Within DD-PBE0 on HSE06 geometries, Pd at the Si position (PdSi) in zinc blende Si0.5Ge0.5 (an ordered alloy, charge +1, spin 1/2, about C3v symmetry, nucleus: Ge with 4 Si at 2.40 Å, 3.86 Å from the atom with the most spin, mean of 3 alike) (remark: sensitive to the k-mesh; the isotropic part lacks core polarization) is found to have an isotropic ⁷³Ge hyperfine constant of -7.90 MHz and a ⁷³Ge anisotropic hf coupling A_aniso (A∥ = A_iso + 2A_aniso) of -1.84 MHz.

A Cd substitutional (CdGe) in diamond-cubic Ge (at the measured lattice, charge -1, spin 1/2, about Cs symmetry, nucleus: Ge with 4 Ge at 2.44 to 2.45 Å, 3.92 Å from the atom with the most spin) was studied in DD-PBE0 on HSE06 geometries (remark: probably depends on the cell's size; sensitive to the k-mesh; the isotropic part lacks core polarization), where its isotropic ⁷³Ge hyperfine constant equals -3.01 MHz and its ⁷³Ge anisotropic hf coupling A_aniso (A∥ = A_iso + 2A_aniso) equals -1.42 MHz.

Within r2SCAN on HSE06 geometries, a S–Ge defect pair (SSi–GeSi) in Si-I (charge +1, spin 1/2, about C3v symmetry, nucleus: Ge with 3 Si at 2.36 Å, part of the defect and with the most spin) (remark: the isotropic part lacks core polarization) is found to have an isotropic ⁷³Ge hyperfine constant of -44.0 MHz and a ⁷³Ge anisotropic hf coupling A_aniso (A∥ = A_iso + 2A_aniso) of -17.7 MHz.

A Ge–Ge defect pair (GeZr–GeZr) in monoclinic ZrO2 [No. 14] (charge -1, spin 1/2, about C1 symmetry, nucleus: Ge with 3 O at 1.83 to 1.87 Å, part of the defect and with the most spin) was studied in HSE06 (remark: this charge is never the stable one; the isotropic part lacks core polarization), where its isotropic ⁷³Ge hyperfine constant equals -1028 MHz and its ⁷³Ge anisotropic hf coupling A_aniso (A∥ = A_iso + 2A_aniso) equals -15.6 MHz.

Within DD-PBE0 on HSE06 geometries, a Hf–Ge defect pair (HfSi–GeSi) in β-Si3N4 [No. 176] (charge -1, spin 1/2, about C1 symmetry, nucleus: Ge with 4 N at 1.79 to 1.83 Å, part of the defect, 3.33 Å from the atom with the most spin) (remark: this charge is never the stable one; the isotropic part lacks core polarization) is found to have an isotropic ⁷³Ge hyperfine constant of 0.00 MHz and a ⁷³Ge anisotropic hf coupling A_aniso (A∥ = A_iso + 2A_aniso) of -0.11 MHz.

Within HSE06, Ge on Y's site next to Ge on Y's site in cubic Y2O3 [Ia-3] (charge +1, spin 1/2, on the Y site with 6 O at a mean 2.28 Å and the Y site with 6 O at a mean 2.28 Å, about C1 symmetry, nucleus: Ge with 3 O at 1.82 to 1.89 Å, part of the defect and with the most spin) (remark: this charge is never the stable one; the isotropic part lacks core polarization) is found to have an isotropic ⁷³Ge hyperfine constant of -797 MHz and a ⁷³Ge anisotropic hf coupling A_aniso (A∥ = A_iso + 2A_aniso) of -16.9 MHz.

Hg on Ge's site in rutile GeO2 [P42/mnm] (charge +1, spin 1/2, about D2h symmetry, nucleus: Ge with 6 O at 1.86 to 1.94 Å, 3.49 Å from the atom with the most spin, mean of 4 alike) was studied in DD-PBE0 on HSE06 geometries (remark: the isotropic part lacks core polarization), where its isotropic ⁷³Ge hyperfine constant equals 0.56 MHz and its ⁷³Ge anisotropic hf coupling A_aniso (A∥ = A_iso + 2A_aniso) equals -0.06 MHz.